DFT results

- (01$\bar{1}$5) K$_2$Si surface in No. 166: r2SCAN+rVV10 workfunction 2.11 eV